Calculated properties

Calculations on the band of the symmetric Mo-Cl stretch of Cl bonded to Mo (one mode per cell) at the reacting site before the step O-MoCl4* + H2O → O-MoCl3(OH)* + HCl (earlier: MoCl5 binds at O-H and loses Cl as HCl) on α-cristobalite SiO2(101) slab bearing 4.9 single silanols (≡Si-OH) per square nanometer of surface (simulation cell of 1.6 nm²) with r²SCAN+rVV10 (remark: such values missed their lab check in r2SCAN+rVV10; less sure, as it couples to atoms that were held) yield a harmonic frequency of 401 cm⁻¹ and a harmonic freq. (deuterated, H → D) of 402 cm⁻¹. With DFT-PBEsol, we obtain for the band of the wag of NH2 bonded to Si (mixed with the Si-N stretch of NH2 bonded to Si; 4 modes per cell) at the reacting site before the step N-H* + HfCl4 → N-HfCl3* + HCl on Si(100)-(2×1) surface made up of H–Si–Si–NH2 dimers with all NH2 groups on one side of the row (simulation cell of 1.2 nm²) an intensity-weighted average harmonic wavenumber of 517 cm⁻¹.